Simulation summary

* ScGaS3 [P3m1, no. 156]: PBE (remark: doubtful: it includes the strain energy of another functional's geometry) formation enthalpy -1.3 eV/atom
* beta-NaFeO2-type MgSiN2: PBE formation enthalpy -1.2 eV/atom
* ZrAsBr [P3m1, no. 156]: optB88-vdW formation enthalpy -1.1 eV/atom
* Ge3AsP2, 2D sheet: MACE-MPA-0+D3(BJ) (machine-learned potential) formation enthalpy 0.1 eV/atom
* SnPtS4 [C2/m, no. 12], 2D sheet, 1 monolayer: PET-MAD-S 1.6+D3(BJ) (machine-learned potential) formation enthalpy -0.5 eV/atom
* ZrW2TiC4 [C2/m, no. 12]: PBE formation enthalpy -0.5 eV/atom
* Na3YCl6 [R-3, no. 148]: PET-MAD-S 1.6 (machine-learned potential) formation enthalpy -2.3 eV/atom
* Ga3Te2Se, 2D sheet: PET-OMat-S (machine-learned potential) formation enthalpy -0.4 eV/atom
* Al3GaSb3As [R3m, no. 160]: revPBE formation enthalpy -0.2 eV/atom
* SnGeSSe [R3m]: PET-MAD-S 1.6 (machine-learned potential) (remark: doubtful: it relaxed to a cell whose proportions differ from the given one's by over 8%) formation enthalpy -0.3 eV/atom
* AlF3 [Cmcm]: LDA (remark: doubtful: it includes the strain energy of another functional's geometry) formation enthalpy -3.8 eV/atom; vs lab value: AlF3 (R-3c): formation enthalpy = -1505 kJ/mol, or -3.9 eV/atom (298 K)
* Sn3CSi12 [I-4m2]: LDA formation enthalpy 0.3 eV/atom